Computed values

Crystal  Space group  Case  Functional  Theoretical VBM–CBM gap [eV]
Sc6GeTe5  C2/m  (010) surface, 12.2 Å film  HSEsol  0.0